- amorphous InGaZnO4 cooled from the melt at 270 K/ps, O atom (bonded to 1 In and 3 Zn; to 2 In and 2 Zn without the defect; 2.92 Å from the defect) at an O vacancy holding one H (charge -1; as H on metal; the missing O was bonded to 1 In, 1 Ga and 1 Zn; nearest metals Zn at 1.5 Å, Ga at 2.0 Å, In at 2.8 Å, In at 3.2 Å and Ga at 3.3 Å): r2SCAN (remark: such values missed their lab check; a learned potential made the glass; it may ionize in a larger cell; metals trap two of the electrons, and in HSE06 such forms are almost never as stable as charge +1) quadrupole coupling C_Q of ¹⁷O 3.04 MHz, field-gradient asymmetry η 0.70